compound, space group, system, method, theoretical widest gap near the Fermi level [eV], theoretical gap between filled and empty levels [eV]
Cs2AgInBr3Cl3, Fmm2, "neutral Cl vacancy (4-fold site), 30-atom cell", r2SCAN, 0.737, 0.000
Ti2ZrSr3O9, "P-3m1, #164", "neutral Sr vacancy (site 2 of 2), periodic cell with 30 atoms", PBE, 2.195, 0.000